DFT results

Compound & System & Theory & Remark & Result \\
\hline
clean (111) surface of copper & reaction Hf(OtBu)4 → Hf(OtBu)3* + OtBu* (Hf(OtBu)4 = tetrakis(tert-butoxo)hafnium) at a full inhibitor layer of butanethiol (bound by BuSH → C4H9S* + ½ H2; 6.1 per nm²), 1.48 nm² surface unit cell, gas-phase pressure of 10 Pa & transition-state theory on rev-vdW-DF2//r²SCAN+rVV10 & not checked against measurements; a higher saddle may lie on the way; a product has no bond to the surface, and might desorb; a surface atom is drawn up, over an unknown barrier; an inhibitor lifts off the surface, over an unknown barrier; an unconfirmed saddle; includes a rearrangement of the surface; the inhibitors move aside, over an unknown barrier; with estimated vibrations & log10 of the rate constant of the reverse reaction in s⁻¹ at 250 °C 10.4 \\
gas-phase dissociative ionization e⁻ + Zr(NMe2)2(OH) → Zr(NMe2)(OH)⁺ + NMe2 + 2 e⁻ & - & r²SCAN-D4//ωB97X-D3(BJ) & not checked against measurements & thermodynamic threshold (T = 0 K) 9.39 eV \\
atomic nickel adsorbed on Si-terminated NiSi$_{2}$(111) & - & RPBE//rev-vdW-DF2 & the same calculation in rev-vdW-DF2 missed its lab check & E$_{f}$ vs. bulk Ni -0.40 eV \\
Ni(CH2CHCH2)Cp adsorbed on Ni/Si-terminated NiSi(010) (axes b < a < c) & - & RPBE//rev-vdW-DF2 & the same calculation in rev-vdW-DF2 missed its lab check & formation energy (against Ni(CH2CHCH2)Cp(g)) -0.65 eV; energy of formation from Ni(s), CH$_{4}$(g) and H$_{2}$(g) 9.98 eV \\
an interstitial O2 molecule in amorphous In-Ga-Zn oxide (In:Ga:Zn = 1:2:1) & mean over sites beside voids & r²SCAN & a learned potential made the glass; not checked against measurements, and a related check on crystals missed & (0/2-) thermodynamic transition level below the conduction band edge 0.46 eV; (0/-) thermodynamic transition level below the conduction band edge 0.59 eV; (-/2-) thermodynamic transition level below the conduction band edge 0.33 eV \\
amorphous phase of In-Ga-Zn-O with 1:1:2 cation stoichiometry & O atom (bonded to 2 Ga and 1 Zn; 3.37 Å from the defect) at an O vacancy (charge +2; the missing O was bonded to 2 Ga and 1 Zn; nearest metals Zn at 1.9 Å, Ga at 2.2 Å, Zn at 2.5 Å, Zn at 2.6 Å and Ga at 2.9 Å) & LAK on r²SCAN geometries & such values missed their lab check; a learned potential made the glass; includes a lasting rearrangement of the glass & ¹⁷O NMR quadrupolar coupling parameter C_Q 4.90 MHz \\
free pair of neutral sodium and zinc atoms & most stable electronic state found within the spin-unrestricted approach & scalar-relativistic r²SCAN & - & ⟨S**2⟩ at r = 1 Å 0.77; ⟨S**2⟩ at r = 1.1 Å 0.77; ⟨S**2⟩ at r = 1.2 Å 0.76; ⟨S**2⟩ at r = 1.3 Å 0.76; ⟨S**2⟩ at r = 1.4 Å 0.76; ⟨S**2⟩ at r = 1.5 Å 0.76 \\
amorphous In-Ga-Zn oxide (In:Ga:Zn = 3:1:1) & O atom (of a hydroxyl; neighbours In at 2.13 Å (which has 6 O), In at 2.18 Å (6 O), In at 2.25 Å (6 O); H at 0.975 Å; 0.98 Å from the defect) at interstitial H (charge +1; as a hydroxyl; nearest metals In at 2.4 Å, In at 2.5 Å, In at 2.6 Å, Ga at 3.1 Å and In at 3.1 Å) & HSE06 ΔSCF on r²SCAN geometries & a learned potential made the glass; without the cell's charged background, about 0.2 eV higher per unit of positive charge & E$_{B}$(O 1s) − ⟨E$_{B}$(O 1s, defect-free film)⟩ 2.05 eV \\